Calculated properties

1. Ta2Pt [I4/mmm, #139], (110) surface plane, 9.9 Å thin film: r2SCAN D(E) averaged from about 0.2 eV below to about 0.2 eV above E_F 1.018 states/eV per atom
2. Y4AsTe3 [I4/mmm, #139]: PBEsol D(E) averaged from about 0.2 eV below to about 0.2 eV above E_F 0.424 states/eV per atom, arithmetic mean of the Voigt and Reuss shear moduli 33.35 GPa, modulus of elasticity (Hill average) 86.38 GPa, single-crystal elastic constant C11 186.3 GPa, single-crystal elastic constant C12 14.93 GPa, single-crystal elastic constant C13 19.09 GPa
3. Hf8Sn [I4/mmm, #139]: HSE06 D(E) averaged from about 0.2 eV below to about 0.2 eV above E_F 0.706 states/eV per atom
4. ZrNiAl [P-62m], (10-10) surface, 17.8 Å film: PBEsol D(E) averaged from about 0.2 eV below to about 0.2 eV above E_F 0.642 states/eV per atom
5. Hf4AlP [P4/mcc, #124], (101) surface plane, 8.2 Å thin film: MVS D(E) averaged from about 0.2 eV below to about 0.2 eV above E_F 0.618 states/eV per atom
6. LaPtAuSi2, (100) film, about 11 Å thick (on the ordered crystal's own axes), with Cu for the outermost Au: HISS+SOC D(E) averaged from about 0.2 eV below to about 0.2 eV above E_F 0.327 states/eV per atom
7. NbMo8 [I4/mmm, #139]: LDA D(E) averaged from about 0.2 eV below to about 0.2 eV above E_F 0.548 states/eV per atom
8. ordered Hf0.25Ti0.75Si [Pmc2_1, #26], (110) surface plane, 8.3 Å thin film: mBEEF D(E) averaged from about 0.2 eV below to about 0.2 eV above E_F 0.653 states/eV per atom
9. ScHfAu4, (010)-cut slab, ~9 Å thick ({100} of the parent tetragonal lattice): r2SCAN D(E) averaged from about 0.2 eV below to about 0.2 eV above E_F 0.473 states/eV per atom
10. Lu2SnCl2 [P-3m1, #164]: HSE06+D3(BJ) D(E) averaged from about 0.2 eV below to about 0.2 eV above E_F 0.093 states/eV per atom
11. Ta4WC5 [I4/mmm]: r2SCAN D(E) averaged from about 0.2 eV below to about 0.2 eV above E_F 0.351 states/eV per atom
12. Ta3Mo2Fe [P4/mmm, #123]: HSE06 D(E) averaged from about 0.2 eV below to about 0.2 eV above E_F 0.528 states/eV per atom, degree of spin polarisation around E_F 14.75 %, maximum local spin moment 2.471 μB
13. WTiO4 [P2_1, #4], (001) surface plane, 5.1 Å thin film: PBEsol D(E) averaged from about 0.2 eV below to about 0.2 eV above E_F 0.232 states/eV per atom
14. mitrofanovite Pt3Te4: MS-B86bl D(E) averaged from about 0.2 eV below to about 0.2 eV above E_F 0.310 states/eV per atom
15. MoNi5 [P-62m], (10-10) surface, 7.5 Å film: r2SCAN D(E) averaged from about 0.2 eV below to about 0.2 eV above E_F 1.153 states/eV per atom
16. SrLa5Ag6 [Cmmm], (100) surface, 8.0 Å film: HSE12s D(E) averaged from about 0.2 eV below to about 0.2 eV above E_F 0.871 states/eV per atom